Compound	Space group	Case	Functional	Remark	Result
Sn(tBu)(NMe2)3 adsorbed on bare Cu(111)	-	non-dissociative adsorption, θ = 0.67 nm⁻²	rev-vdW-DF2	the same calculation in r2SCAN+rVV10 missed its lab check; partly dissociated, with a bond stretched by over 18%; at best metastable, as a reacted form is lower in r2SCAN+rVV10	adsorption energy, defined as E(adsorbate/surface) − E(surface) − E(free adsorbate) -1.53 eV
O absorbed interstitially just under the Si-terminated IrSi(011) surface	-	axes b < a < c, the most weakly bound atom of an adsorbed layer of 5.1 O atoms/nm² (4 per cell), with the others left on the surface, most stable site 2.15 to 4.3 Å deep	rev-vdW-DF2	the layer reconstructs the surface, and other reconstructions may be lower; a whole plane shifted sideways, so it may depend on the slab's size; metastable, as a structure with another adatom moved lies lower	magnitude of the largest host-atom displacement from all O in the simulation cell 1.65 Å; O-induced host strain energy (supercell total for all O atoms) 4.69 eV
a-SiO2 with an OH site density of 4.1 sites/nm²	-	reaction C5H13O2Si* + H2 → C5H14O2Si + H* at a full inhibitor layer of trimethoxy(propyl)silane (bound by Si(nPr)(OMe)3 + H* → SiC5H13O2* + CH4O; 2.8 per nm²), 1.45 nm² supercell, gas pressure 10 Pa	transition-state theory on rev-vdW-DF2//r2SCAN+rVV10	r2SCAN+rVV10 missed its lab check on layers' densities and losses; one patch of a glass that a learned potential made; the slab has a lower form	common logarithm of the rate coefficient for the reverse process (per second) at 250 °C 3.6; log10 of the reaction probability at 250 °C -27.8
CHC* dissociation into CH* and C* on the Si-terminated TaSi2(10-12) surface	-	-	harmonic transition-state theory on RPBE//rev-vdW-DF2	-	log10(kf/s⁻¹) at 200 °C 1.2; log10(kf/s⁻¹) at 300 °C 3.4; log10(kf/s⁻¹) at 400 °C 4.9
fluorinated (-111) face of monoclinic-phase HfO2 carrying 18.3 fluorine atoms per square nanometer	-	surface Hf atom (bonded to 4 F and 4 O; 2.2 Å below the adsorbate-free surface's top heavy atom) beside intact adsorbed EtSH, adsorbed at an areal density of 0.76/nm²	r2SCAN+rVV10	the surface is metastable, as it has a lower form; a bond of the surface opens	d_min(Hf–F) 1.90 Å; maximum Hf–F bond length 2.23 Å; d_min(Hf–O) 2.10 Å; maximum Hf–O bond length 2.39 Å
molybdenum disilicide	I4/mmm, No. 139	C11b phase, sheared on the (110) plane in the [1-11] direction with the other stresses relaxed, hydrostatic pressure fixed at 8 GPa, stress and strain measured from the hydrostatically loaded state	r2SCAN	-	interatomic distance of the Si-Si neighbours stretched most by the load at 17.5% strain in shear 2.837 Å; interatomic distance of the Si-Si neighbours stretched most by the load at 21% strain in shear 2.890 Å; interatomic distance of the Si-Si neighbours stretched most by the load at 24.5% strain in shear 2.945 Å; interatomic distance of the Si-Si neighbours stretched most by the load at 28% strain in shear 2.995 Å; interatomic distance of the Si-Si neighbours stretched most by the load at 31.5% strain in shear 3.040 Å
amorphous In-Ga oxide (In:Ga = 1:5)	-	Ga atom (bonded to 4 O; 3.67 Å from the defect) at an O vacancy holding one H (charge -1; as H on metal; the missing O was bonded to 1 In and 2 Ga; nearest metals Ga at 1.9 Å, In at 2.0 Å, Ga at 2.4 Å, Ga at 3.4 Å and Ga at 3.6 Å)	LAK on r2SCAN geometries	such values missed their lab check; a learned potential made the glass; metals trap two of the electrons, and in HSE06 such forms are almost never as stable as charge +1	⁷¹Ga quadrupole coupling C_Q (eQV_zz/h) -15.3 MHz
a-InZnO (In:Zn = 1:1)	-	O atom (bonded to 1 In and 2 Zn; 3.49 Å from the defect) at interstitial H (charge -1; as a hydroxyl; nearest metals Zn at 2.5 Å, Zn at 2.6 Å, Zn at 2.7 Å, In at 2.8 Å and Zn at 3.0 Å)	r2SCAN	such values missed their lab check; a learned potential made the glass; it may ionize in a larger cell; metals trap two of the electrons, and in HSE06 such forms are almost never as stable as charge +1; includes a lasting rearrangement of the glass	¹⁷O quadrupole coupling constant (C_Q) 5.58 MHz; asymmetry parameter η of the electric field gradient tensor 0.22
layered hexagonal phase of AlN containing magnesium at 16.7% and tantalum at 8.33% of the cation sites, constrained to stay flat	-	pinned to the wurtzite polymorph's (0001) surface mesh, biaxial in-plane strain of +3%, cation disorder from a single Al36Mg8Ta4N48 SQS	r2SCAN+rVV10	-	effective coordination number (ECN) of Al 4.2; mean bond length of aluminum atoms 1.909 Å; effective coordination number (ECN) of Mg 4.6; mean bond length of magnesium atoms 2.037 Å; effective coordination number (ECN) of Ta 4.5; mean bond length of tantalum atoms 1.980 Å
gas-phase reaction Fe(thd)3 → Fe(thd)2 + thd	-	thd: 2,2,6,6-tetramethyl-3,5-heptanedionato	ωB97M(2)//PBE0-D3(BJ)	not checked against measurements; a ground state's spin is unsure	reaction enthalpy for bond cleavage at 298 K 245.7 kJ mol⁻¹
Si substituting for Al at the Σ7 (321)[-111] symmetric tilt grain boundary in CsCl-type NiAl	-	1 solute atom per 0.92 nm²	RPBE	not checked against measurements	minimum segregation energy over all sites, relative to a substitutional site in bulk NiAl (negative if bound) -0.48 eV
gaseous Au(CNMe)	-	name: (methyl isocyanide)gold	PBE0-D3(BJ)//ωB97X-D3(BJ)	not checked against measurements	first vertical ionization energy 6.44 eV; first adiabatic ionization energy 6.33 eV; EA (adiabatic, anion made up of loosely associated fragments) 1.56 eV; vertical photodetachment energy of the anion (loosely associated fragments) 2.56 eV
a-InGaZnO4 (cooling rate 3 K/ps)	-	O atom (neighbours Ga at 1.83 Å (which has 4 O), Ga at 1.87 Å (5 O), In at 2.22 Å (5 O); 3.32 Å from the defect) at an O vacancy (charge 0; the missing O was bonded to 2 In and 1 Zn; nearest metals In at 1.8 Å, In at 1.9 Å, Zn at 2.0 Å, Ga at 3.0 Å and Zn at 3.4 Å)	r2SCAN with a full core hole	such values missed their lab check; a learned potential made the glass	O K-edge XANES onset shift (same atom, with defect minus without) -0.72 eV; O K-edge XAS centroid shift vs. the same atom in the defect-free structure 0.19 eV
amorphous HfAl2O5	-	one H2O molecule, at one cell's bottleneck, centred 1.73 Å from the nearest atom of the undisturbed glass, closest contact H to O 1.30 Å	PBE0-D3(BJ) on r2SCAN+rVV10 geometries	not checked against measurements; a learned potential made the glass; for the intact gas, which may also react with the glass	percolation barrier for permeation through the glass, measured from the free gas 1.36 eV
gaseous BH2(NMe2)	-	name: (dimethylamino)borane	ωB97X-D3(BJ)	-	center-to-ligand B-H separation 1.199 Å; distance between B and N 1.388 Å; angle between two B–H bonds 122 deg; angle H-B-N 119 deg
one In atom on free-standing graphene with a six-atom hole (one ring)	-	where it lands, in a periodic sheet of 66 atoms	r2SCAN+rVV10	-	work function of the atom-bearing side 4.35 eV